Calculated properties

Within HSE06@PBE, ordered Sn$_{0.25}$Si$_{0.75}$C (No. 156) is found to have a calculated smallest direct gap of 3.575 eV.
Within MACE-MPA-0 (machine-learned potential), HfZrTi2O8 (Amm2) is found to have a volume of 10.9 Å³/atom.